Calculated properties

## Ti₄AgGaC₂ (space group #187)
r2SCAN results
bulk modulus: 140 GPa

## orthorhombic Cd₂SnO₄(010), against: CdS
HSE06, as a correction to r²SCAN+rVV10 results
HSE06 ionization potential: 6.90 eV
electron affinity χ calculated with HSE06: 4.80 eV

## InSn2As (space group I-42d)
r²SCAN+rVV10 results
ρ: 5.57 g/cc
decomposition energy (negative if stable): 167 meV/atom
E_coh per atom: 3.17 eV/atom
D(E_F): 0.01 per eV per atom

## ZnHfO₃ (space group #167)
PBE0 results
magnetization M: 0.0 μB/atom

## Ti₇PtAl₂₄(001) (space group #123)
r2SCAN results
γ_surf: 1.7 J/m^2

## TcBe4Cd3Sn8P16 (space group I-4)
r2SCAN results
ρ: 4.48 g/cc
decomposition energy (negative if stable): 98 meV/atom
E_coh per atom: 3.45 eV/atom
D(E_F): 0.18 per eV per atom

## gamma-In2Se3 (space group P61)
HSE06 results
magnetization M: 0.0 μB/atom

## CaLu₂O₄ (space group #63)
r2SCAN results
magnetization M: 0.0 μB/atom

## Cs₃Au₂Br₁₁ (space group #14)
r²SCAN+rVV10 results
heat of formation: -0.9 eV/atom

## Nb₂Si (space group #140)
PBEsol results
heat of formation: -0.6 eV/atom

## PbZn2GeN4 (space group Pmn21), (010) surface
r2SCAN results
γ_surf: 1.1 J/m^2

## Bi₈ScIn₃Nb₄O₂₈ (space group #10)
HSE06 results
calculated band gap with SOC: 2.57 eV
ρ: 7.87 g/cc
decomposition energy (negative if stable): 52 meV/atom

## Ag₂CdGeTe₂S₂ (space group #5), neutral missing Ag atom, Ag-rich
r²SCAN+rVV10 results
E_f: 0.4 eV

## Cs₂NaAlP₂ (space group #72)
r²SCAN+rVV10 results
V/N: 28 Å^3/atom

## SrCuGa(210) (space group #198)
r²SCAN+rVV10 results
γ_surf: 1.1 J/m^2

## Mg₂Te₃O₈ (space group #15)
r2SCAN results
shear elastic modulus: 35 GPa
tensile modulus: 86 GPa

## Hf₂NiAsP (space group #194)
r2SCAN results
magnetization M: 0.0 μB/atom

## ZnIn₂Se₄(100) (space group #82)
r2SCAN results
E_vac − E_VBM: 6.1 eV

## Mg₂Zr(001) (space group #12)
r2SCAN results
work function φ: 3.7 eV

## Ba₃Sc₂O₆ (space group #139)
r²SCAN+rVV10, without spin-orbit coupling, averaged at 300 K, over all directions results
average hole effective mass: 1.61 mₑ

## Fe₂GaO₆ (space group #150)
r2SCAN results
heat of formation: -1.4 eV/atom

## In₄SnSe₈ (space group #81)
r²SCAN+rVV10 results
heat of formation: -0.6 eV/atom

## Nd₃Pt₂ (space group #148)
r²SCAN+rVV10 results
remark: 4f moments left out
magnetization M: 0.0 μB/atom

## Na₂HgSiTe₄ (space group #82)
r²SCAN+rVV10 results
heat of formation: -0.5 eV/atom